According to HISS, monoclinic Bi4As2TeSe3 in Cm has a calculated smallest direct gap of 0.622 eV and a m_h* (harmonic average over directions) of 0.468 m₀.

According to vdW-DF-cx, orthorhombic LiGaSi2O6 in C222 (in the LiAlSi2O6 lattice) has a calculated smallest direct gap of 5.029 eV.

According to DFT-LDA, PbZn3Te4 in R3m has a calculated smallest direct gap of 1.163 eV.

According to HISS, tetragonal Fr4Na4Te3Se in I4mm (under uniaxial strain of +3% in the [110] direction) has a calculated smallest direct gap of 2.770 eV, a strain energy of 2.498 meV/atom and a longitudinal stress in uniaxial tension (+) or compression (−) of 0.671 GPa.

At the GGA-PBEsol level, AlIn3Ge2S2 in C2 (on the lattice of AlIn3Si2S2) shows a calculated smallest direct gap of 0.435 eV.

According to RS-DDH+SOC, rhombohedral LuRhH6 in R-3m has a calculated smallest direct gap of 2.670 eV.

At the HSE level, tetragonal Cs2PbF2At2 in I4/mmm (at a pressure of 1.5 GPa) shows a calculated smallest direct gap of 3.628 eV.

At the HSE level, tetragonal Ca2ScO3Cl in P4/nmm shows a calculated smallest direct gap of 5.611 eV.